Q: What does transition-state theory on rev-vdW-DF2//r2SCAN+rVV10 give for bis(cyclopentadienyl)dihydridomolybdenum adsorbed on amorphous SiO2 film surface with an areal OH density of 4.1/nm² (1.45 nm² supercell, gas pressure 10 Pa) (remark: not checked against measurements; one patch of a glass that a learned potential made; the slab has a lower form)?
A: The log10 of the equilibrium fractional coverage by the intact molecule, ignoring reactions (250 °C) is -3.2.